Computed values

With r2SCAN+rVV10, we obtain for a free-standing (101) film of 8 cation layers cut from polar orthorhombic (Pca21) ZrO2 (polar axis c, with 1 × (O replaced by NH) on each face per 37 Å² cell) (remark: the same calculation in HSE06 missed its lab check; it may have no barrier to the lower form; sensitive to the arrangement of H; only metastable; the k-mesh can miss a band edge) an ionisation energy (from the bulk band edge, polarization's negative face) of 6.99 eV. With LAK on r2SCAN geometries, we obtain for a Ga atom (neighbours O at 1.83, 1.88 and 1.90 Å; nearest metal Ga at 2.72 Å; 1.77 Å from the defect) with the most spin in its sphere at an O vacancy holding one H (charge 0; as H on metal; the missing O was bonded to 2 Ga and 2 Zn; nearest metals Ga at 1.8 Å, Ga at 2.0 Å, Zn at 2.1 Å, Zn at 2.7 Å and Zn at 2.8 Å) in amorphous Ga-Zn-O with Ga:Zn = 2:1 (remark: not checked against measurements; a learned potential made the glass; the isotropic part lacks core polarization; this form is never the stable one in HSE06) an isotropic ⁶⁹Ga hyperfine coupling of 3080 MHz, a principal ⁶⁹Ga hyperfine value (smallest in size) of 2998 MHz, a principal ⁶⁹Ga hyperfine value (middle in size) of 3000 MHz and a principal ⁶⁹Ga hyperfine value (largest in size) of 3241 MHz. With r2SCAN+rVV10, we obtain for polar orthorhombic (Pca21) ZrO2 with Ca on 6.25% of the cation sites and compensating vacancies on 3.12% of the O sites (clamped to the polar phase's (001) plane at +2% biaxial strain, in its own lowest orientation, one quasi-random Zr30Ca2O62 cell) an effective coordination number of Ca of 6.6, a mean bond length of Ca of 2.366 Å, an effective coordination number of Zr of 6.5, a mean bond length of Zr of 2.145 Å, an effective coordination number of O of 3.3 and a mean bond length of O of 2.151 Å. Calculations on Ba on the Hf site in baddeleyite-type HfO2 (charge -1, spin 1/2, about C1 symmetry, nucleus: Hf with 7 O at 2.00 to 2.75 Å, 2.75 Å from the atom with the most spin) with r2SCAN on HSE06 geometries (remark: this charge is never the stable one; the isotropic part lacks core polarization) yield an isotropic ¹⁷⁷Hf hyperfine coupling a of -14.5 MHz and an axial ¹⁷⁷Hf hyperfine coupling b (A∥ = a + 2b) of 0.29 MHz. With r2SCAN+rVV10, we obtain for the band of the bend of NH bonded to three Ti (9 modes per cell) at the reacting site after the step N-H* + MoO2Cl2 → N-MoO2Cl* + HCl on NH-terminated TiN(111), with NH occupying all the next-layer N sites (supercell cross-section 0.9 nm²) (remark: such values missed their lab check in r2SCAN+rVV10; an idealized termination; the product may have lower forms) a harmonic wavenumber (intensity-weighted mean) of 681 cm-1 and a harmonic wavenumber with D in place of H of 521 cm-1. With LAK on r2SCAN geometries, we obtain for an In atom (bonded to 5 O; 3.60 Å from the defect) at an O vacancy holding two H (charge 0; as two H on metals; the missing O was bonded to 3 In and 1 Zn; nearest metals In at 2.0 Å, In at 2.1 Å, In at 2.4 Å, Zn at 2.7 Å and In at 3.3 Å) in amorphous In-Zn oxide (In:Zn = 2:1) (remark: such values missed their lab check, which had only other elements; a learned potential made the glass) a quadrupole coupling C_Q of ¹¹⁵In of 210 MHz. With r2SCAN-D4//ωB97X-D3(BJ), we obtain for the gas-phase dissociative ionization e⁻ + MoF5(SMe) → MoF5 + SMe⁺ (rearranged) + 2 e⁻ (remark: not checked against measurements) a thermochemical threshold energy at 0 K of 9.72 eV. Calculations on CH3CHCH2 on Al-terminated D0₂₃-ZrAl3(110) with optB88-vdW//rev-vdW-DF2 (remark: the same calculation in rev-vdW-DF2 missed its lab check on binding energies) yield a harmonic free energy of adsorption at 10 Pa (200 °C) of 0.28 eV, a harmonic free energy of adsorption at 10 Pa (300 °C) of 0.55 eV and a harmonic free energy of adsorption at 10 Pa (400 °C) of 0.81 eV.